First-principles data

DFT-PBEsol run on InGaMgO₄ [R3m, #160] (remark: doubtful) finished: hole mass (harmonic mean over directions) = 2.822 m_e
DFT-PBEsol run on MoIr₂Co [Cmcm, #63], (001) in-plane biaxial strain of +1.5%, no out-of-plane cell relaxation finished: calculated band gap = 0.00 eV
DFT-r2SCAN run on SbPS [P4/nmm] finished: density of states within about 0.2 eV of the Fermi level = 0.237 states/eV per atom
PBEsol+DMFT run on CoIrGe2 [P21], -0.8% uniaxial strain along [001] finished: calculated band gap = 0.00 eV
DFT-r2SCAN run on Fe₅Co₂Sn [I4/mmm, #139] finished: transverse speed of sound in a polycrystal = 2.915 km/s, elastic Debye temperature = 415.6 K
SOGGA run on Ti4CoPt [P4/mmm] finished: density of states within about 0.2 eV of the Fermi level = 0.692 states/eV per atom, spin polarisation near the Fermi level = -2.00 %, largest spin moment on one atom = 0.527 μB
DFT-PBEsol run on HfFeSb [P6₃mc, #186] finished: density of states within about 0.2 eV of the Fermi level = 0.707 states/eV per atom, spin polarisation near the Fermi level = -76.64 %, largest spin moment on one atom = 0.961 μB, magnetocrystalline anisotropy (positive for an easy axis) = -0.042 meV/atom, magnetocrystalline anisotropy per volume (positive for an easy axis) = -0.391 MJ/m³, orbital moment of the most magnetic element = 0.047 μB
DFT-PBEsol run on CsSb [P2₁/c, #14] finished: formation energy = -0.47 eV/atom
DFT-PBEsol run on PdO₂F [C222₁, #20] finished: lowest optical phonon at the zone centre (negative if imaginary) = 117.5 cm⁻¹
DFT-r2SCAN run on AgIn8Bi2 [C2/m] finished: density of states within about 0.4 eV of the Fermi level = 0.423 states/eV per atom
DFT-r2SCAN run on In₃S₄ [Fd3̄m, #227], under uniaxial strain of +0.5% in the [001] direction finished: density of states within about 0.4 eV of the Fermi level = 0.329 states/eV per atom, energy relative to the unstrained cell = 0.055 meV/atom, uniaxial stress, positive in tension = 0.145 GPa
DFT-HSE06 run on BaZrPd₂Sb₂ [P3̄m1, #164], (0001) in-plane biaxial strain of +3%, no out-of-plane cell relaxation finished: calculated band gap = 0.00 eV